Calculated properties

DD-PBE0 on HSE06 geometries gives substitutional Mn on the Ga site neighboring substitutional Al on the Ga site in wurtzite gallium(III) nitride (P6_3mc) (charge 0, spin 2, about Cs symmetry, nucleus: Mn with 4 N at 1.95 to 2.02 Å, part of the defect and with the most spin) (remark: not checked against measurements) a CQ(⁵⁵Mn) of -47.4 MHz.